r2SCAN predicts that LuZnGaO4 (R3m) has a shear modulus of 66 GPa and a Young's modulus of 176 GPa.
r2SCAN gives MgZn4Te5 (P3m1) a shear modulus of 21 GPa and a Young's modulus of 55 GPa.